We ran r2SCAN+SOC on a (101̄1) slab of Au₂AgZn₄ (No. 166) (t_film = 3.7 Å) (remark: doubtful: it includes the strain energy of another functional's geometry) and found that its surface energy per unit area is 0.97 J/m^2.